First-principles data

crystal & space group & functional & ΔE_f [eV atom⁻¹] & lab value \\
\hline
NiSn & Pnma & MACE-MPA-0 (machine-learned potential) & -0.19 & NiSn (phase not stated): formation enthalpy = -62.7 kJ/mol (298 K) \\